Formula	Space group	Case	Theory	Remark	Result
KYSn2O6	Amm2	at 5 GPa	PBEsol	-	directional harmonic mean hole mass ⟨1/mh*⟩⁻¹ 1.556 m₀
ordered Hf0.25Zr0.75O2	Cmmm	pressurized to 6 GPa	optB88-vdW	doubtful	directional harmonic mean hole mass ⟨1/mh*⟩⁻¹ 0.721 m₀
AlGaSe3	C2/m	under biaxial strain of -1% in the (001) plane	PBE	doubtful: the gap is so narrow that the bands may be inverted	directional harmonic mean hole mass ⟨1/mh*⟩⁻¹ 0.469 m₀
TlCsCl3	Fm-3m	under biaxial strain of -1% in the (001) plane	r2SCAN	-	directional harmonic mean hole mass ⟨1/mh*⟩⁻¹ 0.584 m₀; energy relative to the unstrained structure 1.347 meV/atom; mean in-plane stress σ∥ (positive = tensile) -0.504 GPa
WPbLi2O6	P4/m	at the lattice parameters of Li2GeWO6	PBEsol	doubtful	directional harmonic mean hole mass ⟨1/mh*⟩⁻¹ 1.248 m₀
Cd5S3Se2	R3m	at 2 GPa	vdW-DF2	-	directional harmonic mean hole mass ⟨1/mh*⟩⁻¹ 0.184 m₀
ordered W0.5Mo0.5SSe	P3m1	-	GFN1-xTB (tight binding)	-	directional harmonic mean hole mass ⟨1/mh*⟩⁻¹ 0.674 m₀
ZrSiC2	P63mc	under biaxial strain of -3% in the (0001) plane	revPBE	-	directional harmonic mean hole mass ⟨1/mh*⟩⁻¹ 0.559 m₀